SrGaN [P4/nmm] was studied in phonons alone in PBEsol, at 300 K, where its mean free path of electrons at 300 K equals 10.5 nm.

L12 ZrAl3 [Pm-3m] was studied in phonons alone in PBEsol, at 300 K, where its mean free path of electrons at 300 K equals 10.8 nm.

Within phonons alone in PBEsol, at 300 K, Pd5InGe [P4/mmm] is found to have a mean free path of electrons at 300 K of 19.7 nm.

Ta3W2Ir [P-3m1] was studied in phonons alone in PBEsol, at 300 K, where its mean free path of electrons at 300 K equals 14.4 nm.

LaCuAl3 [I4mm] was studied in phonons alone in PBEsol, at 300 K, where its mean free path of electrons at 300 K equals 16.6 nm.

YNi [Cmcm] was studied in phonons alone in PBEsol, at 300 K, where its mean free path of electrons at 300 K equals 6.2 nm.

Within phonons alone in PBEsol, at 300 K, CaAu4Zn2 [I4/mmm] is found to have a mean free path of electrons at 300 K of 11.3 nm.

Within phonons alone in PBEsol, at 300 K, LiBaAuSb2 [P4/nmm] is found to have a mean free path of electrons at 300 K of 6.8 nm.

Within phonons alone in PBEsol, at 300 K, Os2Be7Si2B [R3m] is found to have a mean free path of electrons at 300 K of 6.2 nm.

Within phonons alone in PBEsol, at 300 K, LaBr [P63/mmc] is found to have a mean free path of electrons at 300 K of 12.2 nm.

Within phonons alone in PBEsol, at 300 K, PbThTe [P4/nmm] is found to have a mean free path of electrons at 300 K of 19.9 nm.

BaCd2GeSi [I4mm] was studied in phonons alone in PBEsol, at 300 K, where its mean free path of electrons at 300 K equals 10.3 nm.

Li3NiSi [R3m] was studied in phonons alone in PBEsol, at 300 K, where its mean free path of electrons at 300 K equals 14.9 nm.

Within phonons alone in PBEsol, at 300 K, B2 IrAl [Pm-3m] is found to have a mean free path of electrons at 300 K of 112.2 nm.

MgPd2Cd [P4/mmm] was studied in phonons alone in PBEsol, at 300 K, where its mean free path of electrons at 300 K equals 33.3 nm.

Within phonons alone in PBEsol, at 300 K, Th3Ti2N6 [I4/mmm] is found to have a mean free path of electrons at 300 K of 3.4 nm.